When Si8CGe7 in #5 is calculated with GFN1-xTB (tight binding), the volume per atom is 21.1 A^3/atom.
When Zr3Ag3Au2 in #25 is calculated with PET-OMat-S (machine-learned potential), the volume per atom is 19.4 A^3/atom.